crystal  space group  case  theory  remark  result
gas-phase ion-pair formation e⁻ + GaMe3(OH2) → GaMe2(OH2)⁺ + CH3⁻ + e⁻  -  -  CCSD(T)//ωB97X-D3(BJ)  not checked against measurements  thermochemical threshold energy at 0 K 8.38 eV
clean AlN(000-1)-(2×2) with Al adatoms  -  neutral In atom on Al's site, 1.00 nm² simulation cell  r²SCAN+rVV10  -  Bader charge of the In atom (in an adatom's place) 1.18 e; Bader charge of the In atom (in the second atomic layer) 1.66 e; Bader charge of the In atom (in the fourth atomic layer) 1.55 e; Bader charge of the In atom (in the sixth atomic layer) 1.56 e
β-Ga2O3  C2/m  Zn on Ga's site next to interstitial H, charge 0, on the Ga site with 4 O at 1.84 to 1.87 Å, atom: O with 1 H at 1.03 Å, 2 Ga at 1.90 to 2.03 Å and 1 Zn at 2.05 Å, 1.0 Å from the defect  r2SCAN meta-GGA  -  Bader charge of O (ground state) -1.32 e; change in the Bader charge of O (from the perfect crystal) -0.02 e
amorphous In-Ga-Zn-O (In:Ga:Zn = 10:1:1)  -  O atom (bonded to 4 In; 3.35 Å from the defect) at an O vacancy holding one H (charge +1; as H on metal; the missing O was bonded to 3 In; nearest metals In at 2.1 Å, In at 2.2 Å, In at 2.3 Å, In at 3.5 Å and In at 3.8 Å)  r2SCAN meta-GGA  not checked against measurements; a learned potential made the glass; without the cell's charged background, about 0.2 eV higher per unit of positive charge; with the core hole its sign may differ  initial-state O 1s binding-energy shift (relative to its element's mean in the defect-free film) -0.07 eV; initial-state O 1s binding-energy shift (relative to the same atom without the defect) 0.22 eV
Ru  P63/mmc  free-standing 0.94 nm diameter [10-10] nanowire, 24 atoms per repeat, 300 K, current along the wire  RPBE on rescaled r²SCAN geometries  not checked against measurements; functionals differ widely on its moments  ballistic conductance 7.16 G₀; ballistic conductance per cross-sectional area 0.785 ×10¹⁵ S/m²; ratio to the bulk's ballistic conductance per area 0.567; ratio to the bulk's conductivity (at the same constant relaxation time) 0.177; share of the ballistic conductance in the majority spin channel 50 %
F_O in low-density a-InGaZnO4 (5.24 g/cm³)  -  O site originally coordinated by Ga (1.82 Å) and two In (2.15, 2.19 Å), EF at the CBM, referenced to ½F2 and ½O2  HISS  a learned potential made the glass; not checked against measurements; one site in one model; includes a lasting rearrangement of the glass  formation energy (charge -1) 0.27 eV
Al1 Ni1  Pm-3m  V_Al at the (112) APB, rigid-body shift (1/2)[11-1]  r2SCAN meta-GGA  not checked against measurements; may be too low, as whole planes slid  segregation energy (on the site nearest the fault plane, negative if bound) -0.912 eV
TiN(100) (clean surface)  -  reaction Zr(NMe2)4 → C8H23N4Zr* + H* (by C-H scission, on the surface's metal atoms; Zr(NMe2)4 = tetrakis(dimethylamido)zirconium) at a full inhibitor layer of acetic acid (bound by AcOH → C2H3O2* + ½ H2; 5.6 per nm²), in-plane cell area 1.78 nm², pressure of the gas 10 Pa  transition-state theory on r²SCAN+rVV10  not checked against measurements; from a constrained structure, not a true saddle; its electronic state is in doubt; the final products' energy is unknown; with estimated vibrations  log10 of the net rate per site in s⁻¹, ignoring competing reactions (150 °C) -36.7; log10 of the net rate per site in s⁻¹, ignoring competing reactions (250 °C) -31.1; log10 of the net rate per site in s⁻¹, ignoring competing reactions (350 °C) -27.3
clean C54-TiSi2(001) surface  -  full inhibitor layer of 3-hexyne (bound by hexyne → C6H9* + H*), 1.57 nm² surface unit cell, packing density 2.6 molecules/nm²  r²SCAN+rVV10  the slab has a lower form  mean length of the C-Ti bonds to the surface 2.41 Å; mean length of the C-Si bonds to the surface 1.98 Å; mean Bader charge of a molecule's largest adsorbed fragment -2.02 e; change in the cell's dipole moment from the uninhibited surface (positive if its positive end points outward) 0.63 e Å
the reaction SiHOCH(CH2N(CH3)2)(CH3)* → SiOCH(CH2N(CH3)2)(CH3)* + H* on Cu(111)  -  -  r²SCAN+rVV10//rev-vdW-DF2  not checked against measurements  reaction energy (each species adsorbed separately) 0.05 eV
gaseous Zr2Cl8 in the saturated vapor over solid ZrCl4  -  1D chain structure, P2/c, 2 f.u. per primitive cell  rev-vdW-DF2  this method missed its lab check on differences between like compounds; melting and decomposition are ignored; this functional's sublimation energies depend on the pseudopotentials  mole fraction (at the temperature where the vapor pressure is 1 Torr) 1.1e-05
amorphous In-Ga-Zn-O (In:Ga:Zn = 2:1:3)  -  In atom (bonded to 6 O; 3.55 Å from the defect) at an O vacancy (charge 0; the missing O was bonded to 1 In and 2 Zn; nearest metals In at 1.2 Å, Zn at 2.3 Å, Zn at 2.4 Å, In at 3.0 Å and Zn at 3.1 Å)  HSE06 on r²SCAN geometries  such values missed their lab check, which had only other elements; a learned potential made the glass; includes a lasting rearrangement of the glass  quadrupole coupling C_Q of ¹¹⁵In -138 MHz